With rev-vdW-DF2, we obtain for trigonal lanthanum gold indium oxide LaAu2InO4 (P-3m1) (remark: doubtful: the gap is so narrow that the bands may be inverted) an electron effective mass m* of 0.38 m_e.

Calculations on Nb8Au (I4/mmm) with r2SCAN meta-GGA yield a density of states within about 0.2 eV of the Fermi energy of 0.839 states/eV per atom.

With AM05, we obtain for tetragonal intermetallic TaNi2Ga (P4/mmm) (lattice parameters set to VNi2Ga values) a density of states within about 0.2 eV of the Fermi energy of 0.636 states/eV per atom and an average Fermi velocity of 4.633 10⁵ m/s.

With r2SCAN meta-GGA, we obtain for trigonal potassium silver titanium fluoride KAgTiF6 (P312) (lattice parameters set to KAgZrF6 values) an εs of 8.

With DFT-LDA, we obtain for monoclinic Cu2InGaSeS3 (Cm) (remark: doubtful: it includes the strain energy of another functional's geometry) a formation energy of -0.6 eV atom⁻¹.

With HSE06 hybrid DFT, we obtain for rhombohedral francium zinc antimonide Fr4ZnSb2 (R-3m) a computed direct gap Eg,dir of 1.208 eV.

With r2SCAN+D3(BJ), we obtain for triclinic CdZnI3Br (P1) a computed direct gap Eg,dir of 3.323 eV.

Calculations on rhombohedral Tl2Ga2Se3Te (R3m) with PET-OMat-S+D3(BJ) (machine-learned potential) (remark: without LO-TO splitting) yield a highest-frequency Γ mode without LO–TO splitting of 275 cm^-1.